Simulation summary

- m-HfO2 (111) slab in vacuum (P21/c, 6 cation layers), bare, doped with 1 Ti for Hf per 49 Å² cell, dopants in the second cation layer: LDA on r2SCAN+rVV10 geometries (remark: not checked against measurements) solution energy relative to rutile TiO2 and monoclinic HfO2 0.122 eV per Ti, doping-induced change in the vacuum level difference (dopant-side surface minus opposite surface) 0.11 eV
- m-ZrO2 (-111) slab in vacuum (P21/c, 6 cation layers), with 2 H2O taken up on each face, doped with 1 Ti for Zr per 44 Å² cell, dopants in the second cation layer: PBEsol on r2SCAN+rVV10 geometries (remark: not checked against measurements) solution energy relative to rutile TiO2 and monoclinic ZrO2 0.336 eV per Ti